DFT results

We ran HSE06 on Mn<sub>6</sub>Bi<sub>3</sub>Se<sub>2</sub>S (C2/m) (remark: not the ground state) and found that its density of states within about 0.4 eV of the Fermi level is 0.189 states/eV per atom, its spin polarisation near the Fermi level is 19.60 %, its largest spin moment on one atom is 4.582 μB and its energy of mixing from Mn2BiS and Mn2BiSe in the R-3m structure is 1.838 meV/atom. We ran HSE06 on SnSi<sub>4</sub>Ge<sub>2</sub>C<sub>3</sub> (Cm) and found that its density of states within about 0.4 eV of the Fermi level is 0.043 states/eV per atom and its energy of mixing from SnSi4Ge5 and SnSi4C5 in the Imm2 structure is 321.6 meV/atom. When HfScTi<sub>2</sub>P<sub>2</sub> (P4mm) is calculated with LDA, the density of states within about 0.4 eV of the Fermi level is 0.614 states/eV per atom. We ran PBEsol on SnPb<sub>3</sub>Ge<sub>8</sub> (Cm) and found that its density of states within about 0.4 eV of the Fermi level is 0.254 states/eV per atom, its shear modulus (Hill average) is 18.80 GPa, its Young's modulus (Hill average) is 50.04 GPa, its highest zone-centre vibration of the computed cell is 268.4 cm⁻¹, its Poisson's ratio (Hill average) is 0.331 and its longitudinal speed of sound in a polycrystal is 3.361 km/s. When Mn<sub>2</sub>CoRu<sub>3</sub>Sn<sub>2</sub> (Fmmm) is calculated with PBEsol, the density of states within about 0.4 eV of the Fermi level is 0.625 states/eV per atom, the spin polarisation near the Fermi level is 50.94 %, the shear modulus (Hill average) is 97.88 GPa, the Young's modulus (Hill average) is 254.1 GPa, the highest zone-centre vibration of the computed cell is 296.8 cm⁻¹ and the largest spin moment on one atom is 3.254 μB. When GeIn<sub>4</sub>STe<sub>6</sub> (P-3m1) is calculated with r2SCAN+rVV10, the density of states within about 0.4 eV of the Fermi level is 0.246 states/eV per atom. We ran r2SCAN on NbTi5C6 (P-3m1) (-1.5% uniaxial strain along [0001]) and found that its density of states within about 0.4 eV of the Fermi level is 0.201 states/eV per atom, its energy relative to the unstrained cell is 3.508 meV/atom and its uniaxial stress, positive in tension is -7.121 GPa. We ran BEEF-vdW on FeCu<sub>2</sub>Pt (P4/mmm) and found that its density of states within about 0.4 eV of the Fermi level is 0.794 states/eV per atom, its spin polarisation near the Fermi level is -68.35 % and its largest spin moment on one atom is 3.019 μB.